Compound	System	Method	Remark	Binding energy against the free atom (positive if bound) [eV]
single In adatom on one-layer MoTe$_2$	no reaction with the surface	r2SCAN+rVV10	this method missed its lab check	1.31
Bi_1 on clean ZrN(100)	no reaction with the surface	r2SCAN+rVV10	this method missed its lab check	2.99
a single W adatom on Si(100)-(2×1), with one H on each dimer atom	including any reaction with the surface	rev-vdW-DF2	the same calculation in r2SCAN+rVV10 missed its lab check; an atom lies within the surface; it reacts with the surface, and a lower structure may well be missing	5.31
iron adatom on rhodium (111)	no reaction with the surface	r2SCAN+rVV10	this method missed its lab check; the slab's magnetism may be an artefact	4.27
one Pd adatom on F/TiN(111) (θ_F = 1 ML, F on the sites of the next N layer)	no reaction with the surface	r2SCAN+rVV10	this method missed its lab check; an idealized termination	1.11
Re/Ge(100)-p(2×2) (single adatom, clean surface with buckled dimers)	not restricted to non-reactive adsorption	HSE06+D3(BJ)//r2SCAN+rVV10	the same calculation in r2SCAN+rVV10 missed its lab check; an atom lies within the surface; it reacts with the surface, and a lower structure may well be missing	5.72
single Pt adatom on hydroxylated monoclinic HfO2(-111), with 2.3 terminal OH and 2.3 bridging OH per nm²	no reaction with the surface	GGA-PBEsol	the same calculation in r2SCAN+rVV10 missed its lab check; the program warned about an electronic state	4.16
a single Mn adatom on Ag(111)	unreacted with the surface	r2SCAN+rVV10	this method missed its lab check	2.02
a single Nb adatom on Al(111)	unreacted with the surface	r2SCAN+rVV10	this method missed its lab check	3.65